Simulation summary

Mg2PbZnSe4 (I-42m, tetragonal) | HISS+SOC (remark: without LO-TO splitting) | highest phonon wavenumber at q = 0 (without LO–TO splitting) 270 1/cm
CsRbO2 (Imm2) | DFT-r2SCAN (remark: without LO-TO splitting) | highest phonon wavenumber at q = 0 (without LO–TO splitting) 827 1/cm
WAlO4 (Cmmm, orthorhombic), +2.4% biaxial strain in the (010) plane | DFT-HSE06 (remark: without LO-TO splitting) | highest phonon wavenumber at q = 0 (without LO–TO splitting) 854 1/cm
ordered Mg0.4Hg0.2Zn0.4Te (R3m, rhombohedral), at 2 GPa | DFT-PBEsol (remark: without LO-TO splitting) | highest phonon wavenumber at q = 0 (without LO–TO splitting) 297 1/cm
Pd2NiIn4 (R-3m, rhombohedral) | DFT-PBEsol (remark: without LO-TO splitting) | highest phonon wavenumber at q = 0 (without LO–TO splitting) 211 1/cm
LaPtAs (I41md), +1.5% biaxial strain in the (110) plane | DFT-PBEsol (remark: without LO-TO splitting) | highest phonon wavenumber at q = 0 (without LO–TO splitting) 228 1/cm
LiCuSc2Te4 (I-42m) | DFT-HSE06 (remark: without LO-TO splitting) | highest phonon wavenumber at q = 0 (without LO–TO splitting) 289 1/cm
Ga2Al5As2Sb5 (R3m, rhombohedral), -1.2% uniaxial strain along [0001] | PET-OMat-S (machine-learned potential) (remark: without LO-TO splitting) | highest phonon wavenumber at q = 0 (without LO–TO splitting) 353 1/cm